r2SCAN run on CaLaIrCu (Amm2) finished: N_3d(EF) of Ca in states/(eV·Ca atom) = 0.32, N_5d(EF) of La in states/(eV·La atom) = 0.75, N_4f(EF) of La in states/(eV·La atom) = 0.061, N_5d(EF) of Ir in states/(eV·Ir atom) = 0.33, N_3d(EF) of Cu in states/(eV·Cu atom) = 0.062
r2SCAN run on Cu9ZnAl2 (P4/mmm) finished: N_3d(EF) of Cu in states/(eV·Cu atom) = 0.096, N_3d(EF) of Zn in states/(eV·Zn atom) = 0.008, N_3p(EF) of Al in states/(eV·Al atom) = 0.55
r2SCAN run on Ag5Au (P4/mmm) finished: N_4d(EF) of Ag in states/(eV·Ag atom) = 0.039, N_5d(EF) of Au in states/(eV·Au atom) = 0.083
r2SCAN run on SrPt6Al12 (R-3m) finished: N_4d(EF) of Sr in states/(eV·Sr atom) = 0.099, N_5d(EF) of Pt in states/(eV·Pt atom) = 0.059, N_3p(EF) of Al in states/(eV·Al atom) = 0.099
r2SCAN run on HfMnSi2 (Pbam) finished: N_5d(EF) of Hf in states/(eV·Hf atom) = 0.29, N_3d(EF) of Mn in states/(eV·Mn atom) = 0.43, N_3p(EF) of Si in states/(eV·Si atom) = 0.068
r2SCAN run on BaSrGa2Si2 (P63/mmc) finished: N_5d(EF) of Ba in states/(eV·Ba atom) = 0.69, N_4d(EF) of Sr in states/(eV·Sr atom) = 0.50, N_4s(EF) of Ga in states/(eV·Ga atom) = 0.020, N_4p(EF) of Ga in states/(eV·Ga atom) = 0.26, N_3p(EF) of Si in states/(eV·Si atom) = 0.16
r2SCAN run on YSc3Hf (P-1) finished: N_4d(EF) of Y in states/(eV·Y atom) = 0.67, N_3d(EF) of Sc in states/(eV·Sc atom) = 0.84, N_5d(EF) of Hf in states/(eV·Hf atom) = 0.98
r2SCAN run on Zr2ZnAl (Cmmm) finished: N_4d(EF) of Zr in states/(eV·Zr atom) = 1.11, N_3d(EF) of Zn in states/(eV·Zn atom) = 0.012, N_3p(EF) of Al in states/(eV·Al atom) = 0.28
r2SCAN run on Mg6GaBi (Amm2) finished: N_4s(EF) of Ga in states/(eV·Ga atom) = 0.095, N_4p(EF) of Ga in states/(eV·Ga atom) = 0.50, N_6s(EF) of Bi in states/(eV·Bi atom) = 0.027, N_6p(EF) of Bi in states/(eV·Bi atom) = 0.34
r2SCAN run on MgZr3Co8 (R3m) finished: N_4d(EF) of Zr in states/(eV·Zr atom) = 0.59, N_3d(EF) of Co in states/(eV·Co atom) = 1.08
r2SCAN run on Mn22SiC6 (Fm-3m) finished: N_3d(EF) of Mn in states/(eV·Mn atom) = 0.81, N_3p(EF) of Si in states/(eV·Si atom) = 0.20, N_2p(EF) of C in states/(eV·C atom) = 0.12
r2SCAN run on Rh3Sb (Pm-3m) finished: N_4d(EF) of Rh in states/(eV·Rh atom) = 0.43, N_5s(EF) of Sb in states/(eV·Sb atom) = 0.034, N_5p(EF) of Sb in states/(eV·Sb atom) = 0.013